DFT results

| compound | symmetry | system | lab value | theory | remark | result |
|---|---|---|---|---|---|---|
| AgMg₅ | I4/mcm, no. 140 | constrained to the AgIn₅ lattice | - | r2SCAN | - | calculated energy band gap 0.00 eV |
| AsCo₃ | Pm3̄n, no. 223 | - | - | PBEsol+SOC | - | average DOS within approximately ±0.2 eV of the Fermi level 1.542 states/eV per atom; max. atomic spin moment ms 1.356 Bohr magnetons; maximum absolute site-resolved orbital moment m_orb 0.077 Bohr magnetons |
| scheelite-type YVO4 | I41/a | +2.4% biaxial strain in the (100) plane, other dimensions held | unstrained YVO4 (I41/amd): refractive index = 1.97 (at 800 nm) | HSE06+BSE | - | electron–hole binding energy of the lowest direct excitonic state 1.111 eV; E_opt (first bright exciton) 3.744 eV; n_BSE(589 nm) 2.240 |
| gold(III) chloride (AuCl₃) | P2₁/c, no. 14 | (001) in-plane biaxial strain of -0.5% | - | LDA | doubtful | directionally averaged hole effective mass (harmonic mean) 3.185 m0 |
| AlIn₂Se₃ | P1, no. 1 | under uniaxial strain of +3.6% in the [010] direction | - | rev-vdW-DF2 | - | strain energy Es 6.382 meV per atom; uniaxial stress (tension positive) 2.024 GPa |
| HgPbSe₆Sn₄ | P2/m, no. 10 | - | - | LAK | - | average DOS within approximately ±0.4 eV of the Fermi level 0.207 states/eV per atom |
| AuHg2GaS4 | I-42m | - | - | HSE06 | - | calculated minimum vertical band gap 0.583 eV |
| monoclinic silver carbonate | - | under uniaxial strain of +1% in the [001] direction | - | r2SCAN | doubtful | directionally averaged hole effective mass (harmonic mean) 1.138 m0 |
| Co7Sn | Fm-3m | - | - | r2SCAN | - | net spin moment 1.47 μB/atom |
| Ta3Ru3Cu4 | P3m1 | - | - | MACE-MPA-0 (machine-learned potential) | - | formation energy from the elements 0.25 eV/atom |
| cubic HOY | F4̄3m, no. 216 | - | - | r2SCAN | - | mean atomic volume 12.2 Å3/atom |
| O₆Pb₂SrTi | P4mm, no. 99 | - | - | r2SCAN | doubtful | directionally averaged hole effective mass (harmonic mean) 0.824 m0 |
| AsB₂InN₂ | Fmm2, no. 42 | - | - | HSE06 | doubtful: it includes the strain energy of another functional's geometry | formation energy from the elements -0.20 eV/atom |
| AlAs₃In₃N | P3m1, no. 156 | constrained to the Ga₃AlNAs₃ lattice | - | LDA | - | average DOS within approximately ±0.2 eV of the Fermi level 0.086 states/eV per atom |
| O₇Sc₂Sr₃ | I4/mmm, no. 139 | - | - | MACE-MPA-0 (machine-learned potential) | - | VRH shear modulus G 41.85 GPa; polycrystalline Young's modulus (Hill) 111.1 GPa; elastic stiffness c11 208.9 GPa; elastic stiffness c12 57.05 GPa; elastic stiffness c13 60.38 GPa; elastic stiffness c33 191.7 GPa |
| A-site-ordered perovskite Cu₃O₁₂Sn₄Sr | - | - | - | r2SCAN | - | VRH shear modulus G 97.23 GPa; polycrystalline Young's modulus (Hill) 250.6 GPa; elastic stiffness c11 352.2 GPa; elastic stiffness c12 120.1 GPa; elastic stiffness c44 86.36 GPa; max. atomic spin moment ms 0.649 Bohr magnetons |